Simulation summary

HSEsol predicts that the (110) surface of Ta3W2Ru in P4/mmm (4.5 Å film) (remark: doubtful) has a density of states within about 0.2 eV of the Fermi energy of 0.821 states/eV per atom.
r²SCAN predicts that a neutral In interstitial in Rh3In4 in R-3m (28-atom cell) has a largest host-atom relaxation distance of 3.015 angstrom.